Crystal; Symmetry; System; Method; Remark; Overall reaction energy per atom removed [eV]
SnF4 bulk; I4/mmm; etch reaction SnF4(s) + 2 CF3COOH(g) → SnF2(CF3COO)2(g) + 2 HF(g); rev-vdW-DF2//r²SCAN+rVV10; only r2SCAN+rVV10 has a lab check's verdict; 1.24
InF3 bulk; R-3c; etch reaction InF3(s) + 3 CH3SH(g) → In(SCH3)3(g) + 3 HF(g); RPBE//r²SCAN+rVV10; only r2SCAN+rVV10 has a lab check's verdict; 1.17